Calculated properties

When a 2D form of indium monoselenide (+3% biaxial strain in its plane) is calculated with DFT-PBE, the calculated smallest direct gap is 1.008 eV. We ran DFT-PBEsol on monoclinic SnWO₅ (space group Pm) (+0.5% biaxial strain in the (001) plane) and found that its lattice constant a is 3.814 Å, its lattice constant b is 3.796 Å, its lattice constant c is 6.739 Å, its density is 6.590 g/cm³, its mean distance to the nearest neighbour is 1.898 Å and its shortest distance from O to its first shell of neighbours is 1.799 Å.